Task: estimate the DFT-r2SCAN result for calcium palladium antimonide (Ca$_2$Pd$_6$Sb) in C2/m, #12.
Answer: elastic constant (C46) -6.2 GPa